According to r2SCAN+U, Zn2Mn(PO4)2 (#14) (at 600 K) has a lattice thermal conductivity κ_L of 1.3 W/(m·K), an isotopically pure κ_ph of 1.3 W/(m·K), a κ_ph with boundary scattering for 100 nm grains of 1.2 W/(m·K), a phonon thermal diffusivity of 0.44 mm²/s, a volumetric specific heat at constant volume of 2.87 MJ/(m³ K) and a specific-heat-weighted anharmonic phonon linewidth in percent of frequency of 7.8. According to r2SCAN+rVV10, RbLiCe2S4 (#63) (at 300 K) has an a-axis lattice thermal conductivity of a single 100 nm grain of 2.7 W/(m·K), a κ_L ∥ b (within one 100 nm grain) of 1.3 W/(m·K) and a c-axis lattice thermal conductivity of a single 100 nm grain of 1.4 W/(m·K). According to r2SCAN+rVV10, Au3F8 (#14) has an rms atomic displacement of gold per Cartesian direction at 298 K of 0.114 Å and an rms atomic displacement of fluorine per Cartesian direction at 298 K of 0.146 Å. According to r2SCAN, Tm3Ni6Ga2 (#229) has a superconducting energy gap in the absence of 4f moments of 0.022 meV, a London penetration length excluding 4f moments of 100 nm, a coherence length ξ neglecting 4f moments of 1600 nm, a renormalized Sommerfeld coefficient γ_0(1 + λ_ep) of 19 mJ/(K² mol of formula units), a N_↑(E_F) + N_↓(E_F) of 0.55 per eV per atom and a plasma frequency of 2.2 eV. At the r2SCAN level, HfNbO4 (#109) shows a ΔE_f of -3.21 eV/atom. According to r2SCAN, Gd3Cu3Sb4 (I-43d) (remark: without LO-TO splitting) has a highest Γ-point phonon frequency of 198 cm⁻¹. At the r2SCAN level, Ga5P3Se2S (#25) shows a wavenumber of the most intense Raman band of 112 cm⁻¹, a strongest Raman peak area as % of total spectral area of 38, a Raman scattering efficiency S of the strongest mode of 1700 ×10⁻⁹ per cm per sr, a Raman scattering efficiency dS/dΩ summed over all modes of 4600 ×10⁻⁹ per cm per sr and an average electronic dielectric constant of 7.84. At the r2SCAN level, YbCuAl2 (R-3m) shows an average phonon frequency of the Yb atoms of 88 cm⁻¹, an average phonon frequency of the Cu atoms of 129 cm⁻¹ and an average phonon frequency of the Al atoms of 255 cm⁻¹.